## Mn3Sn2S2 (R-3m)
HSE06 hybrid DFT results
maximum local spin moment: 3.336 μ_B